Relaxed structures from a DFT study of S on Sb's site at the Al core of the 30° Shockley partial in AlSb (F-43m)

They can include metastable forms and reference structures, such as a clean host or a free molecule. Learned potentials proposed many of the starting structures, and made any amorphous part.

The defect in the dipole's cell (Al288SSb287, charge -1), relaxed in r2SCAN:
576
Lattice="23.3494 -21.4254 1.0394 22.1577 21.4254 -0.9375 0 0 17.4789" pbc="T T T"
Sb 13.609 10.244 -0.402
Al 16.149 11.132 -0.266
Al 31.298 11.157 -0.326
Sb 18.728 6.682 -0.216
Sb 26.311 6.675 -0.18
Al 21.255 7.564 -0.178
Al 28.821 7.57 -0.239
Sb 21.231 10.24 -0.189
Sb 28.794 10.237 -0.239
Al 23.756 11.13 -0.182
Sb 16.176 13.818 -0.237
Al 18.719 14.695 -0.152
Al 26.284 14.704 -0.17
Al 26.388 4.004 -0.121
Sb 23.763 13.805 -0.139
Sb 18.781 17.372 -0.057
Sb 26.319 17.377 -0.083
Al 16.519 0.436 0.03
Al 24.01 0.436 0.035
Al 21.321 18.281 -0.027
Sb 14.046 -0.47 0.06
Al 14.11 -3.145 0.274
Al 29.272 -3.118 0.254
Sb 31.911 -7.56 0.421
Sb 34.47 -3.908 0.423
Al 11.686 -6.81 0.502
Al 34.443 -6.618 0.524
Sb 11.672 -4.184 0.507
Sb 9.144 -7.619 0.654
Al 6.676 -3.125 0.799
Al 37.03 -3.08 0.923
Sb 6.758 -0.442 1.011
Al 4.29 0.463 1.062
Sb 44.856 -0.462 1.182
Al 42.367 0.447 1.244
Sb 4.603 3.133 1.329
Sb 37.195 -0.425 1.391
Al 7.183 3.988 1.416
Sb 7.237 6.677 1.502
Al 37.576 4.086 1.624
Sb 35.081 3.227 1.725
Sb 37.621 6.742 1.656
Al 9.79 7.537 1.692
Sb 12.428 3.055 1.817
Al 32.595 7.592 1.786
Sb 32.581 10.255 1.815
Al 12.34 11.165 1.758
Al 14.953 3.987 1.943
Sb 14.907 6.672 1.863
Sb 30.098 6.681 1.93
Sb 17.426 10.247 1.933
Al 30.192 4.014 1.983
Sb 22.529 6.673 2.015
Al 17.44 7.565 1.955
Al 25.046 7.563 2.007
Sb 25.015 10.234 1.999
Al 19.961 11.129 1.994
Al 27.532 11.125 1.956
Sb 19.977 13.807 2.036
Sb 27.528 13.792 1.997
Sb 32.738 -0.461 2.125
Sb 20.082 3.115 2.06
Sb 27.683 3.111 2.052
Al 22.6 4 2.077
Al 22.507 14.7 2.056
Sb 22.557 17.376 2.15
Al 25.086 18.286 2.126
Sb 10.367 -0.654 2.175
Sb 25.307 -0.457 2.218
Al 12.753 0.407 2.223
Al 20.246 0.444 2.223
Al 27.813 0.439 2.185
Sb 17.749 -0.452 2.252
Sb 20.343 -18.295 2.373
Al 22.882 -17.393 2.352
Sb 22.979 -14.718 2.44
Al 22.993 -6.687 2.445
Sb 22.933 -4.013 2.369
Al 17.871 -3.124 2.386
Al 25.453 -3.128 2.378
Al 17.974 -13.798 2.507
Al 25.514 -13.827 2.455
Sb 17.979 -11.131 2.53
Sb 25.542 -11.149 2.482
Al 28.077 -10.266 2.533
Al 20.497 -10.245 2.482
Sb 20.474 -7.574 2.46
Sb 28.07 -7.586 2.5
Al 15.423 -6.699 2.532
Sb 15.372 -4.029 2.464
Sb 30.562 -4.016 2.481
Al 33.087 -3.087 2.536
Al 30.603 -6.695 2.581
Al 35.055 0.706 2.611
Sb 33.163 -11.185 2.685
Al 12.943 -10.289 2.663
Sb 12.93 -7.637 2.688
Sb 35.713 -7.558 2.741
Al 10.402 -3.23 2.671
Al 7.883 -6.738 2.858
Sb 7.892 -4.084 2.94
Al 38.263 -6.709 2.985
Sb 38.324 -4.03 3.083
Al 40.885 -3.15 3.181
Sb 3.054 -0.456 3.239
Al 8.18 0.418 3.179
Al 0.567 0.455 3.304
Sb 41.138 -0.48 3.417
Al 38.648 0.39 3.526
Sb 8.483 3.077 3.601
Sb 38.791 3.094 3.752
Al 11.067 3.902 3.934
Sb 11.068 6.612 3.908
Al 36.37 7.624 3.858
Al 33.861 4.171 3.951
Sb 33.838 6.807 3.98
Al 13.603 7.546 4.023
Sb 13.609 10.246 3.969
Al 31.319 11.134 4.028
Al 28.835 7.573 4.126
Sb 28.804 10.24 4.126
Al 16.147 11.133 4.11
Sb 16.171 13.819 4.146
Sb 16.265 3.107 4.166
Sb 31.428 3.101 4.164
Al 18.792 4.001 4.228
Al 26.404 4 4.237
Sb 18.726 6.678 4.156
Sb 26.325 6.673 4.185
Al 21.255 7.561 4.194
Sb 21.232 10.238 4.181
Al 23.757 11.129 4.189
Sb 23.767 13.805 4.23
Al 18.713 14.697 4.225
Al 26.29 14.702 4.2
Al 31.517 0.406 4.333
Sb 23.891 3.11 4.267
Sb 18.77 17.374 4.33
Sb 26.333 17.377 4.285
Sb 29.022 -0.464 4.411
Sb 21.538 -0.45 4.408
Al 16.452 0.437 4.415
Al 24.041 0.439 4.394
Al 21.31 18.28 4.351
Sb 24.135 -18.29 4.532
Al 21.658 -3.122 4.543
Sb 13.955 -0.472 4.47
Al 19.133 -17.398 4.599
Al 26.687 -17.394 4.555
Sb 26.773 -14.715 4.642
Al 21.732 -13.822 4.636
Sb 24.26 -7.581 4.64
Al 19.209 -6.684 4.645
Sb 19.149 -4.014 4.572
Sb 26.731 -4.025 4.586
Al 14.1 -3.142 4.647
Al 29.253 -3.127 4.63
Sb 19.211 -14.72 4.673
Al 29.321 -13.838 4.715
Sb 29.356 -11.15 4.73
Sb 21.751 -11.145 4.664
Al 24.276 -10.257 4.664
Al 16.722 -10.242 4.724
Sb 16.698 -7.577 4.708
Al 26.788 -6.7 4.67
Sb 14.216 -11.151 4.824
Al 31.898 -10.263 4.847
Sb 31.913 -7.564 4.789
Sb 34.479 -3.913 4.783
Al 11.657 -6.725 4.872
Al 34.446 -6.621 4.891
Sb 11.618 -4.063 4.88
Sb 9.147 -7.628 5.015
Al 6.701 -3.147 5.167
Al 35.109 0.726 5.229
Al 37.058 -3.104 5.266
Sb 6.857 -0.466 5.336
Al 4.368 0.452 5.41
Sb 44.81 -0.462 5.578
Sb 37.409 -0.475 5.731
Al 42.315 0.446 5.654
Sb 4.609 3.128 5.692
Al 7.185 3.99 5.773
Al 37.599 4.091 5.948
Sb 7.239 6.678 5.866
Sb 37.634 6.747 6.017
Sb 35.108 3.249 6.106
Al 9.792 7.535 6.061
Al 12.339 11.167 6.129
Sb 12.406 3.05 6.187
Sb 14.9 6.664 6.234
Al 32.581 7.636 6.192
Sb 32.574 10.287 6.211
Al 14.942 3.975 6.316
Al 30.153 4.014 6.334
Sb 30.094 6.686 6.305
Al 17.435 7.558 6.326
Sb 17.425 10.241 6.304
Al 27.54 11.118 6.326
Sb 20.096 3.117 6.429
Sb 27.656 3.108 6.436
Al 22.619 4 6.448
Sb 22.536 6.673 6.384
Al 25.056 7.558 6.374
Sb 25.021 10.23 6.368
Al 19.96 11.124 6.363
Sb 19.981 13.801 6.404
Sb 27.529 13.786 6.37
Al 22.51 14.699 6.423
Sb 32.962 -0.391 6.474
Sb 22.564 17.374 6.515
Al 25.092 18.287 6.49
Sb 17.77 -0.452 6.592
Sb 25.284 -0.461 6.607
Al 12.642 0.401 6.634
Al 20.264 0.446 6.575
Al 27.782 0.436 6.585
Al 22.9 -17.393 6.738
Sb 22.928 -4.015 6.744
Al 17.876 -3.123 6.748
Sb 20.372 -18.298 6.771
Sb 22.983 -14.715 6.814
Al 25.515 -13.821 6.828
Sb 20.472 -7.571 6.834
Al 22.991 -6.687 6.818
Sb 15.378 -4.029 6.827
Sb 30.588 -3.991 6.843
Al 25.446 -3.131 6.751
Al 17.982 -13.793 6.869
Sb 17.982 -11.127 6.9
Sb 25.547 -11.142 6.853
Al 28.083 -10.258 6.905
Al 20.499 -10.242 6.853
Sb 28.082 -7.575 6.869
Al 15.428 -6.697 6.896
Al 30.616 -6.677 6.947
Al 33.117 -3.044 6.888
Al 12.944 -10.283 7.016
Sb 12.933 -7.633 7.021
Sb 33.163 -11.188 7.056
Sb 35.707 -7.557 7.115
Al 10.393 -3.238 7.13
Al 7.888 -6.757 7.229
Sb 7.886 -4.1 7.326
Al 38.253 -6.697 7.367
Sb 38.296 -4.012 7.479
Al 40.858 -3.137 7.561
Sb 10.417 -0.648 7.569
Sb 3.085 -0.454 7.576
Al 8.045 0.443 7.582
Al 0.599 0.455 7.649
Sb 41.032 -0.458 7.832
Al 38.531 0.476 7.978
Sb 8.459 3.091 7.972
Sb 38.776 3.15 8.127
Al 36.373 7.623 8.218
Al 11.058 3.895 8.311
Al 33.857 4.09 8.327
Sb 11.064 6.608 8.28
Sb 33.859 6.747 8.344
Sb 13.608 10.246 8.338
Al 13.599 7.545 8.392
Al 31.31 11.137 8.42
Sb 16.273 3.105 8.532
Sb 31.4 3.135 8.53
Sb 18.73 6.681 8.523
Al 28.834 7.561 8.502
Sb 21.233 10.239 8.55
Sb 28.801 10.23 8.503
Al 16.148 11.132 8.479
Sb 16.175 13.818 8.513
Al 31.623 0.474 8.627
Al 18.795 4.004 8.592
Al 26.414 4.001 8.63
Sb 26.322 6.671 8.563
Al 21.258 7.563 8.561
Al 23.759 11.129 8.556
Sb 23.765 13.804 8.599
Al 18.718 14.696 8.589
Al 26.287 14.702 8.568
Sb 23.897 3.11 8.65
Sb 18.779 17.374 8.686
Sb 26.321 17.375 8.655
Al 21.319 18.281 8.715
Sb 14.046 -0.47 8.799
Sb 21.514 -0.45 8.787
Sb 29.115 -0.45 8.75
Al 16.519 0.436 8.769
Al 24.018 0.437 8.776
Sb 24.148 -18.29 8.915
Al 26.697 -17.395 8.926
Sb 19.141 -4.012 8.945
Al 21.651 -3.121 8.916
Al 19.138 -17.389 8.975
Sb 19.212 -14.711 9.043
Sb 26.777 -14.715 9.01
Al 21.733 -13.818 9.007
Sb 21.756 -11.141 9.033
Al 24.281 -10.252 9.034
Sb 24.267 -7.576 9.009
Al 19.202 -6.683 9.017
Al 26.796 -6.691 9.038
Sb 26.744 -4.014 8.953
Al 14.11 -3.146 9.013
Al 29.27 -3.119 8.991
Al 29.325 -13.842 9.085
Sb 29.357 -11.153 9.101
Al 16.716 -10.244 9.092
Sb 16.69 -7.577 9.08
Sb 14.204 -11.144 9.192
Al 31.897 -10.262 9.216
Sb 31.908 -7.563 9.16
Al 11.687 -6.813 9.24
Sb 11.673 -4.186 9.246
Sb 34.457 -3.909 9.155
Al 34.439 -6.618 9.264
Sb 9.149 -7.634 9.396
Al 6.678 -3.128 9.536
Al 37.009 -3.061 9.659
Sb 6.759 -0.444 9.75
Al 4.292 0.463 9.801
Sb 44.853 -0.461 9.926
Al 42.364 0.449 9.986
Sb 37.169 -0.394 10.134
Sb 4.604 3.133 10.07
Al 7.184 3.989 10.156
Sb 7.237 6.678 10.242
Al 37.592 4.102 10.34
Sb 37.627 6.756 10.39
Al 9.79 7.539 10.432
Al 12.341 11.169 10.498
Sb 12.428 3.055 10.554
Sb 35.078 3.315 10.553
Sb 14.907 6.672 10.601
Al 32.601 7.591 10.558
Sb 32.584 10.255 10.586
Al 14.953 3.987 10.68
Sb 30.103 6.681 10.684
Al 17.441 7.563 10.694
Al 25.048 7.562 10.744
Sb 17.428 10.245 10.673
Sb 25.017 10.233 10.737
Al 19.962 11.129 10.732
Al 27.534 11.124 10.693
Sb 27.53 13.791 10.736
Sb 20.083 3.115 10.798
Sb 27.699 3.111 10.824
Al 22.602 4 10.815
Al 30.21 4.013 10.758
Sb 22.53 6.673 10.754
Sb 19.979 13.807 10.774
Al 22.509 14.7 10.794
Sb 10.367 -0.655 10.91
Sb 32.759 -0.442 10.887
Al 27.827 0.437 10.924
Sb 22.559 17.376 10.888
Al 25.088 18.285 10.864
Sb 17.749 -0.451 10.991
Sb 25.317 -0.454 10.96
Al 12.753 0.407 10.962
Al 20.246 0.444 10.961
Al 22.89 -17.392 11.114
Sb 22.936 -4.011 11.111
Al 17.871 -3.123 11.126
Al 25.456 -3.126 11.119
Sb 20.355 -18.295 11.155
Sb 22.982 -14.716 11.184
Al 17.98 -13.791 11.239
Al 25.516 -13.825 11.197
Sb 25.544 -11.146 11.223
Al 20.5 -10.241 11.22
Sb 20.476 -7.57 11.2
Sb 28.073 -7.582 11.24
Al 22.995 -6.684 11.186
Sb 15.372 -4.028 11.204
Sb 30.566 -4.007 11.22
Sb 17.982 -11.125 11.267
Al 28.079 -10.262 11.274
Al 15.423 -6.697 11.272
Al 30.606 -6.688 11.32
Al 33.092 -3.077 11.274
Sb 33.163 -11.183 11.426
Al 12.943 -10.286 11.4
Sb 12.93 -7.634 11.43
Al 10.403 -3.231 11.409
Al 35.045 0.796 11.354
Sb 35.712 -7.552 11.482
Al 7.885 -6.741 11.594
Al 38.257 -6.689 11.728
Sb 7.894 -4.086 11.677
Sb 38.307 -4 11.827
Al 40.878 -3.145 11.919
Al 8.182 0.418 11.916
Sb 3.056 -0.456 11.978
Al 0.571 0.455 12.043
Sb 41.125 -0.473 12.158
Al 38.633 0.394 12.265
Sb 8.486 3.077 12.339
Sb 38.725 3.095 12.51
Sb 11.07 6.613 12.647
Al 36.371 7.634 12.588
Al 11.07 3.903 12.673
Sb 13.61 10.247 12.707
Al 33.94 4.141 12.824
Sb 33.855 6.782 12.771
Al 13.604 7.547 12.761
Al 16.148 11.136 12.846
Al 31.312 11.149 12.776
Sb 16.262 3.107 12.904
Sb 18.725 6.677 12.894
Sb 26.32 6.675 12.927
Al 21.253 7.562 12.931
Al 28.828 7.579 12.867
Sb 21.232 10.238 12.918
Sb 28.8 10.245 12.869
Al 23.756 11.13 12.926
Sb 16.172 13.824 12.88
Al 26.29 14.704 12.937
Sb 23.882 3.11 13.009
Sb 31.486 3.103 12.958
Al 18.789 4 12.964
Al 26.391 4.003 12.983
Sb 23.767 13.805 12.968
Al 18.714 14.699 12.962
Sb 26.334 17.378 13.023
Sb 21.535 -0.452 13.146
Al 24.037 0.438 13.13
Al 31.528 0.407 13.092
Sb 18.77 17.377 13.065
Al 21.311 18.281 13.088
Sb 13.954 -0.472 13.209
Sb 29.03 -0.458 13.158
Al 16.451 0.437 13.153
Sb 24.148 -18.291 13.284
Al 26.697 -17.393 13.3
Sb 19.148 -4.016 13.312
Sb 26.737 -4.021 13.328
Al 21.656 -3.123 13.283
Al 19.098 -17.396 13.363
Sb 19.202 -14.722 13.41
Sb 26.777 -14.713 13.383
Al 21.728 -13.824 13.377
Sb 21.748 -11.147 13.404
Al 24.275 -10.257 13.405
Sb 16.697 -7.579 13.448
Sb 24.262 -7.58 13.38
Al 19.208 -6.686 13.385
Al 26.791 -6.696 13.412
Al 14.1 -3.141 13.387
Al 29.262 -3.121 13.373
Al 29.324 -13.835 13.456
Sb 29.358 -11.146 13.471
Al 16.722 -10.245 13.462
Sb 31.914 -7.557 13.53
Sb 34.472 -3.906 13.523
Sb 14.214 -11.145 13.565
Al 31.899 -10.258 13.588
Al 11.656 -6.721 13.612
Al 34.447 -6.619 13.634
Sb 11.617 -4.06 13.62
Sb 9.144 -7.617 13.759
Al 6.702 -3.145 13.903
Al 37.03 -3.066 14.007
Al 35.094 0.898 13.984
Sb 6.861 -0.464 14.073
Al 4.372 0.453 14.148
Sb 44.81 -0.461 14.315
Al 42.315 0.447 14.389
Sb 4.618 3.128 14.433
Sb 37.36 -0.408 14.482
Al 7.192 3.99 14.513
Sb 7.242 6.679 14.605
Al 37.441 4.038 14.686
S 35.115 3.3 14.791
Sb 37.578 6.698 14.754
Al 9.795 7.537 14.8
Sb 12.407 3.051 14.926
Al 32.571 7.65 14.94
Al 12.341 11.167 14.868
Sb 14.901 6.664 14.973
Sb 30.086 6.693 15.046
Sb 17.426 10.241 15.04
Sb 32.57 10.298 14.956
Al 14.942 3.975 15.055
Al 30.141 4.023 15.079
Sb 22.53 6.674 15.122
Al 17.436 7.558 15.063
Al 25.047 7.563 15.112
Sb 25.015 10.234 15.107
Al 19.961 11.125 15.101
Al 27.532 11.125 15.065
Sb 19.982 13.802 15.14
Sb 27.526 13.791 15.109
Sb 32.999 -0.319 15.238
Sb 20.086 3.116 15.167
Sb 27.648 3.108 15.175
Al 22.604 4.001 15.184
Al 22.511 14.699 15.161
Al 25.093 18.287 15.228
Sb 17.767 -0.453 15.331
Sb 25.274 -0.464 15.344
Al 20.26 0.445 15.313
Al 27.768 0.436 15.321
Sb 22.565 17.375 15.252
Al 12.641 0.402 15.374
Sb 20.363 -18.298 15.512
Al 22.897 -17.389 15.478
Sb 22.924 -4.022 15.483
Al 17.875 -3.124 15.488
Al 25.443 -3.135 15.491
Sb 22.983 -14.713 15.554
Al 17.953 -13.837 15.608
Al 25.518 -13.817 15.567
Sb 17.959 -11.161 15.639
Sb 25.551 -11.136 15.592
Al 20.481 -10.263 15.592
Al 28.088 -10.248 15.644
Sb 20.463 -7.588 15.573
Sb 28.094 -7.561 15.61
Al 15.427 -6.698 15.636
Al 22.984 -6.697 15.557
Sb 15.377 -4.03 15.566
Sb 30.617 -3.956 15.586
Al 33.158 -3.003 15.64
Al 30.631 -6.653 15.689
Sb 33.165 -11.185 15.795
Al 12.942 -10.28 15.757
Sb 12.931 -7.63 15.761
Sb 35.71 -7.555 15.853
Al 10.393 -3.235 15.871
Al 7.881 -6.744 15.969
Al 38.254 -6.687 16.095
Sb 7.883 -4.09 16.066
Sb 38.295 -3.997 16.201
Al 40.861 -3.136 16.297
Sb 10.418 -0.645 16.315
Sb 3.087 -0.454 16.313
Al 8.046 0.444 16.322
Al 0.601 0.455 16.385
Sb 41.036 -0.457 16.565
Al 38.535 0.461 16.728
Sb 8.462 3.09 16.713
Sb 38.69 3.141 16.845
Al 33.927 4.035 16.966
Sb 11.065 6.608 17.02
Sb 33.878 6.7 17.045
Al 36.375 7.621 16.967
Al 11.06 3.895 17.051
Al 13.6 7.544 17.132
Sb 31.441 3.133 17.228
Sb 16.271 3.105 17.273
Al 18.792 4.005 17.333
Al 31.592 0.47 17.374
Sb 23.879 3.108 17.383
Sb 21.508 -0.453 17.525
Sb 29.092 -0.449 17.486
Sb 24.154 -18.291 17.645
Al 19.082 -17.39 17.685
Al 26.702 -17.394 17.662
Sb 26.779 -14.714 17.748
Al 21.724 -13.823 17.744
Sb 24.265 -7.579 17.747
Sb 19.138 -4.016 17.683
Sb 26.745 -4.015 17.691
Al 21.648 -3.125 17.654
Sb 19.196 -14.718 17.783
Al 29.327 -13.841 17.822
Sb 29.358 -11.152 17.839
Sb 21.749 -11.147 17.772
Al 16.714 -10.252 17.833
Al 24.276 -10.255 17.772
Sb 16.687 -7.584 17.818
Al 19.199 -6.688 17.755
Al 26.794 -6.692 17.777
Sb 14.201 -11.147 17.931
Al 31.898 -10.26 17.954
